Formula & Functional & Remark & Result \\
\hline
MoSi metallic glass (atomic ratio Mo:Si = 76:24) & r2SCAN & a learned potential made the glass & mass density 8.699 g cm⁻³; average number of nearest neighbors per atom 12.5; average bond length d$_{avg}$ 2.813 Å; per-atom formation energy 0.00386 eV atom⁻¹ \\
a-Al–Y–P–O (24.4 at.% Al, 11.2 at.% Y, 3.1 at.% P and 61.2 at.% O) & r²SCAN+rVV10 & a learned potential made the glass & mass density 3.739 g cm⁻³; Young's modulus 120 GPa; average cation coordination 4.96; average bond length d$_{avg}$ 1.972 Å; per-atom formation energy -3.36 eV atom⁻¹ \\